First-principles data

[HSE06 on r2SCAN geometries] Si3N4, recoiling N atom, β-Si3N4 structure, off the threefold axes, bonded to 3 Si, 182-atom cell at 0 K, kicked along [0.21 -0.78 0.57 1], 27° from pointing at a bonded neighbour, on a line that passes 0.8 Å from the Si atom 1.5 Å ahead, one trajectory after a recoil of 24.8 eV (remark: not checked against measurements): energy stored in the relaxed damage = 9.84 eV